Relaxed structures from a DFT study of the aqueous equilibrium [VO(H2O)5]²⁺ + C5H7O2⁻ ⇌ [VO(C5H7O2)(H2O)3]⁺ + 2 H2O; ligand, in any protonation state: acetylacetonate

They can include metastable forms and fragments. Learned potentials proposed many of the starting structures.

A dissolved species (5 C, 13 H, 6 O and 1 V atoms, charge +1, doublet), relaxed in B3LYP-D4 in a continuum of water:
25
pbc="F F F"
V -0.228 -0.35 1.457
C 1.016 -2.109 -2.228
C 0.327 -1.133 -1.325
O 0.529 -1.307 -0.063
C -0.468 -0.104 -1.852
C -1.112 0.87 -1.073
C -1.914 1.958 -1.72
O -1.057 0.911 0.212
H 2.102 -2.064 -2.044
H 0.812 -1.908 -3.286
H 0.687 -3.13 -1.973
H -0.57 -0.042 -2.934
H -2.951 1.909 -1.349
H -1.91 1.881 -2.814
H -1.507 2.936 -1.414
O -1.464 -1.25 1.888
O 1.533 1.124 1.189
O -0.452 1.026 3.035
O 1.276 -1.24 2.602
H 2.412 0.733 1.317
H 1.562 1.551 0.318
H -1.362 1.303 3.235
H 0.065 1.84 2.914
H 1.541 -2.138 2.341
H 1.133 -1.266 3.564

A dissolved species (5 C, 11 H, 5 O and 1 V atoms, charge +1, doublet), relaxed in B3LYP-D4 in a continuum of water:
22
pbc="F F F"
V -1.585 -0.477 -0.058
C 1.701 0.703 -2.486
C 1.002 0.255 -1.242
O -0.288 0.227 -1.309
C 1.718 -0.084 -0.087
C 1.103 -0.417 1.127
C 1.91 -0.675 2.36
O -0.178 -0.502 1.273
H 1.422 0.035 -3.317
H 1.349 1.713 -2.751
H 2.791 0.711 -2.365
H 2.805 -0.026 -0.117
H 1.606 0.037 3.144
H 2.987 -0.584 2.173
H 1.681 -1.686 2.735
O -1.851 -1.979 -0.475
O -2.782 -0.067 1.545
O -2.876 0.731 -1.088
H -3.836 0.676 -0.941
H -3.562 0.511 1.496
H -2.736 0.854 -2.043
H -2.383 0.044 2.425

A dissolved species (5 C, 13 H, 6 O and 1 V atoms, charge +1, doublet), relaxed in B3LYP-D4 in a continuum of water:
25
pbc="F F F"
V -0.302 1.326 0.769
C 0.95 -0.017 -3.084
C 0.768 -0.057 -1.598
O 0.115 0.933 -1.094
C 1.278 -1.121 -0.84
C 1.123 -1.242 0.549
C 1.68 -2.423 1.282
O 0.501 -0.381 1.279
H 1.483 0.909 -3.356
H 1.505 -0.886 -3.457
H -0.04 0.027 -3.567
H 1.813 -1.911 -1.364
H 2.383 -2.069 2.054
H 2.191 -3.124 0.611
H 0.86 -2.942 1.806
O 0.827 2.358 1.199
O -1.713 2.672 0.034
O -1.343 1.405 2.596
O -2.131 -0.078 0.458
H -2.551 2.765 0.519
H -1.944 2.602 -0.908
H -0.8 1.371 3.402
H -2.013 0.705 2.686
H -2.75 0.178 -0.244
H -1.888 -0.998 0.266

A dissolved species with 12 outer waters (5 C, 37 H, 18 O and 1 V atoms, charge +1, doublet), relaxed in B3LYP-D4 in a continuum of water:
61
pbc="F F F"
V -1.065 -1.185 -0.516
C -0.498 -3.664 -3.985
C -0.829 -2.434 -3.195
O -0.599 -2.505 -1.931
C -1.332 -1.292 -3.836
C -1.564 -0.057 -3.212
C -1.991 1.124 -4.031
O -1.407 0.159 -1.95
H 0.579 -3.875 -3.883
H -0.749 -3.555 -5.047
H -1.038 -4.526 -3.559
H -1.496 -1.349 -4.91
H -2.859 1.609 -3.558
H -2.233 0.842 -5.062
H -1.172 1.863 -4.043
O -2.583 -1.631 -0.253
O 1.007 -0.49 -0.843
O -1.046 0.255 0.928
O -0.149 -2.41 0.843
H 1.671 -0.527 -0.113
H 1.191 0.347 -1.338
H -1.751 0.301 1.625
H -0.462 1.062 0.989
H 0.479 -3.081 0.466
H 0.261 -2.011 1.659
O -0.878 2.849 -1.339
H -1.468 3.456 -1.809
H -1.222 1.944 -1.508
O 1.685 1.889 -2.021
H 0.848 2.382 -1.889
H 2.228 2.111 -1.233
O -0.007 3.016 3.753
H 0.815 3.405 4.086
H 0.118 2.941 2.776
O -0.525 0.371 4.376
H -1.406 0.284 3.952
H -0.274 1.312 4.21
O -3.932 -2.161 2.115
H -4.889 -2.207 1.971
H -3.54 -2.078 1.217
O 2.931 2.158 0.448
H 3.046 1.242 0.786
H 3.632 2.714 0.862
O 1.239 -4.165 -0.641
H 2.148 -3.899 -0.85
H 0.687 -3.741 -1.332
O 0.321 2.519 1.093
H 1.286 2.444 0.876
H -0.107 2.879 0.284
O 2.824 -0.482 1.208
H 2.249 -0.778 1.958
H 3.559 -1.113 1.166
O 1.003 -1.353 3.025
H 0.451 -0.69 3.536
H 1.302 -2.008 3.673
O -2.878 0.211 2.885
H -3.371 -0.628 2.692
H -3.542 0.917 2.915
O 4.847 3.824 1.541
H 5.749 3.469 1.491
H 4.708 3.997 2.486
